First-principles data

r²SCAN+rVV10 predicts that amorphous Hf0.67Y0.19Zr0.14O0.82N0.72 (remark: a learned potential made the glass) has a harmonic heat capacity (500 K) of 0.330 J/(g K) and a harmonic heat capacity (600 K) of 0.340 J/(g K).
r²SCAN+rVV10 predicts that amorphous Hf70Al22Zr8 oxynitride with 30% N (remark: a learned potential made the glass; this method failed its lab check; its conductivities tend to be low) has a Allen-Feldman thermal conductivity (100 K) of 0.379 W/(m K), a Allen-Feldman thermal conductivity (150 K) of 0.529 W/(m K), a Allen-Feldman thermal conductivity (200 K) of 0.650 W/(m K), a Allen-Feldman thermal conductivity (250 K) of 0.741 W/(m K), a Allen-Feldman thermal conductivity (400 K) of 0.896 W/(m K) and a Allen-Feldman thermal conductivity (500 K) of 0.945 W/(m K).